Calculated properties

triclinic H2SeO3 (P1) / HSE06@PBE / theoretical smallest direct gap: 6.187 eV
LuSc2N3 (Immm), +1.6% uniaxial strain along [001] / MACE-MPA-0 (machine-learned potential) / energy relative to the unstrained cell: 3.627 meV/atom / uniaxial stress, positive in tension: 5.938 GPa
monoclinic ordered Ge0.5Si0.5O2 (C2), -3.6% biaxial strain in the (001) plane, other dimensions held / MACE-MPA-0 (machine-learned potential) / energy relative to the unstrained cell: 9.345 meV/atom / mean in-plane stress, positive in tension: -2.693 GPa
W2MoTe2SSe3, sheet, -1.5% biaxial strain in its plane / DFT-PBEsol (remark: doubtful) / electron affinity: 3.54 eV
tetragonal SrCoAsO2 (P4/mmm) / SCAN / magnetic moment: 0.50 μB per atom
monoclinic ordered W0.8Mo0.2C (Cm), -3% uniaxial strain along [010] / DFT-PBEsol / volume: 10.1 Å³ per atom
orthorhombic CsSnClI2 (Pmmm) / DFT-PBE / transverse speed of sound in a polycrystal: 1.175 km/s / elastic Debye temperature: 111.2 K
hexagonal CuIn2SnO6 (P-6m2), -1% biaxial strain in the (0001) plane / DFT-PBEsol / magnetic moment: 0.10 μB per atom